DFT results

- ScSH (11-20) [P-6m2], 8.7-Å-thick slab: hybrid DFT (HSE06) surface energy per unit area 1.21 J/m²
- AlCoLa (100) [Pbcm], 11.1-Å-thick slab: r2SCAN+rVV10 surface energy per unit area 0.88 J/m²
- Ga4In2N5As [P3], neutral Ga vacancy (VGa) (4-fold site), 36-atom host supercell: DFT (r2SCAN) total magnetization of the cell 3 Bohr magnetons, largest atomic spin magnetic moment 0.607 Bohr magnetons
- Mn6CN2 [P-31m], (11-20) surface, 9.4 Å film: DFT-PBEsol surface energy per unit area 2.73 J/m²
- MoTa2N3 [P-62m]: DFT (r2SCAN) lattice constant a 5.173 Å, lattice parameter c 2.893 Å
- ZnAuMgBa (11-20) [R3m], 7.0-Å-thick slab: hybrid DFT (HSE06) (remark: doubtful) D(E) averaged from about 0.2 eV below to about 0.2 eV above E_F 0.467 states/eV per atom
- Al4CuCo2Ru (100) [I4/mmm], 9.8-Å-thick slab: DFT (r2SCAN) work function Φ 4.95 eV
- Mo5W4 (110) [I4/mmm], 13.3-Å-thick slab: SOGGA work function Φ 4.69 eV
- MoGeSi [P4/nmm]: DFT-PBEsol (remark: without LO-TO splitting) maximum zone-center phonon frequency (no LO-TO splitting) 492 cm-1
- HfSiGe5C7 [Cm]: DFT-PBEsol V/N 12.2 Å³/atom
- VMo3S3Te5 [P1]: r2SCAN+rVV10 D(E) averaged from about 0.4 eV below to about 0.4 eV above E_F 0.311 states/eV per atom
- TaHf2VC4 [R-3m], Nb replacing Hf (Nb_Hf), 1 out of 8: MS-PBEl (remark: doubtful: it includes the strain energy of another functional's geometry) substitutional energy 0.88 eV
- SrTiPd6 [P4/mmm], neutral Pd vacancy (next to 8 Pd and 4 Sr), 32-atom cell: DFT (r2SCAN) mean outward displacement of first-shell atoms from the defect site -0.017 Å, greatest distance moved by any host atom 0.127 Å
- pyrite PdN2: DFT (r2SCAN) V/N 10.8 Å³/atom
- Cs2CaCl2I2 [I4/mmm]: DFT (r2SCAN) average electron effective mass 0.84 mₑ
- Pd3Ag [Cmmm], Cd substituting for Pd (next to 4 Ag and 8 Pd), 1 in 27: HSEsol D(E) averaged from about 0.4 eV below to about 0.4 eV above E_F 0.646 states/eV per atom
- SnZn2Pt9 [P4/mmm]: HISS D(E) averaged from about 0.4 eV below to about 0.4 eV above E_F 0.500 states/eV per atom
- Pd2B [Pnnm], Ni replacing Pd (NiPd), doped with 12.5% nickel: DFT-PBEsol D(E) averaged from about 0.4 eV below to about 0.4 eV above E_F 0.283 states/eV per atom
- BiIrSb [P-1], neutral antisite Sb on the Bi sublattice (SbBi), 36-atom supercell, referenced to the pure elements: DFT (r2SCAN) formation energy -0.44 eV
- Ga12PtY4 [Im-3m], Ge replacing Ga (GeGa) (9-fold site), 1 out of 24: DFT-PBEsol (remark: doubtful) D(E) averaged from about 0.4 eV below to about 0.4 eV above E_F 0.294 states/eV per atom
- Au3Y2La3 (010) [Immm], 8.0-Å-thick slab: DFT (r2SCAN) D(E) averaged from about 0.2 eV below to about 0.2 eV above E_F 1.243 states/eV per atom
- Zr2Ti3N5 [Immm], (010) surface, 6.6 Å film: SG4 work function Φ 2.49 eV
- GaKSe2 [C2/c]: DFT (r2SCAN) computed max. energy gap near E_F 2.950 eV, computed energy separation between the highest filled and lowest empty states 2.950 eV
- Sn2AgAu [P21/m]: PET-MAD-S 1.6 (machine-learned potential) V/N 22.1 Å³/atom